Calculated properties

crystal; symmetry; case; theory; remark; net μ_spin per cell [μB]; maximum local spin moment [μB]
orthorhombic beryllium silicon nitride; Pna2_1, orthorhombic; nickel at the silicon position, 1 out of 8; r2SCAN; doubtful: the cell isn't fully relaxed; 2; 1.196